Simulation summary

When PdAu2In6 intermetallic [Immm, orthorhombic] is calculated with PET-MAD-S 1.6 (machine-learned potential), the energy of formation is -0.36 eV per atom.

We ran hybrid DFT (HSE06) on HfZrIn2N4 [Imma] (remark: doubtful: it includes the strain energy of another functional's geometry) and found that its energy of formation is -0.69 eV per atom.

We ran DFT (r2SCAN) on lead metastannate (PbSnO3) [R3c, rhombohedral] and found that its energy of formation is -1.61 eV per atom.

When YIrGe (yttrium iridium germanide) [Pnma, orthorhombic] is calculated with hybrid DFT (HSE06) (remark: doubtful: it includes the strain energy of another functional's geometry), the energy of formation is -1.10 eV per atom.

When Al2BiSbO8 [Cmmm, orthorhombic] is calculated with MACE-MPA-0 (machine-learned potential), the energy of formation is -2.05 eV per atom.

When TiSe [P-6m2] is calculated with optB86b-vdW (remark: doubtful: it includes the strain energy of another functional's geometry), the energy of formation is -1.20 eV per atom. Measurements on TiSe (phase not stated) find a formation enthalpy of -222 kJ/mol (298.15 K, provisional value, uncertainty 42 kJ/mol, phase homogeneity range uncertain, calorimetry).

When half-Heusler TiIrAs [F-43m] is calculated with vdW-DF3-opt1 (remark: doubtful: it includes the strain energy of another functional's geometry), the energy of formation is -0.81 eV per atom.

When Ti4V3C3N4 [R3m, rhombohedral] is calculated with DFT (r2SCAN), the energy of formation is -1.26 eV per atom.

We ran hybrid DFT (HSE06) on La2Ir6Zn intermetallic [P-3m1, trigonal] (remark: doubtful: it includes the strain energy of another functional's geometry) and found that its energy of formation is -0.38 eV per atom.

We ran GAM on Bi4O7 (bismuth oxide) [P-1, triclinic] (remark: doubtful: it includes the strain energy of another functional's geometry) and found that its energy of formation is -1.03 eV per atom.

We ran BEEF-vdW on YPt2GaSi [P4/nmm] (remark: doubtful: it includes the strain energy of another functional's geometry) and found that its energy of formation is -0.99 eV per atom.

We ran DFT (r2SCAN) on Cu3AgZn2Si2S8 [P1] and found that its energy of formation is -0.66 eV per atom.

We ran LAK on hafnium germanate (HfGeO4) [P4/nbm, tetragonal] (remark: doubtful: it includes the strain energy of another functional's geometry) and found that its energy of formation is -2.89 eV per atom.

We ran hybrid DFT (HSE06) on ScTiIr [Pnma] (remark: doubtful: it includes the strain energy of another functional's geometry) and found that its energy of formation is -0.91 eV per atom.

We ran rMS-RPBEl on a nanosheet of ordered HfTaS1.5Se2.5 [Pm, monoclinic] (1 ML) (remark: doubtful: it includes the strain energy of another functional's geometry) and found that its energy of formation is -1.07 eV per atom.

We ran hybrid DFT (HSE06) on Ni5GaSe2 (nickel gallium selenide) [I4/mmm, tetragonal] (remark: doubtful: it includes the strain energy of another functional's geometry) and found that its energy of formation is -0.36 eV per atom.